Computed values

Q: What does DFT-HSE06 give for Ga2ScYN4 (P4mm) (in the YScIn2N4 lattice)?
A: The computed min. direct gap is 1.189 eV.

Q: What does DFT-HSE06 give for PbSrSe2 (R-3m) (in the CaPbSe2 lattice)?
A: The computed min. direct gap is 2.097 eV.

Task: estimate the GW (G0W0 from r2SCAN) result for AlTlZnSe3Te (P1) (-1.5% biaxial strain parallel to (001)).
Answer: computed min. direct gap 1.443 eV

Task: estimate the HSE06+D3(BJ) result for Ga5In3Se5S3 (P3m1) (pressurized to 3 GPa).
Answer: computed min. direct gap 1.700 eV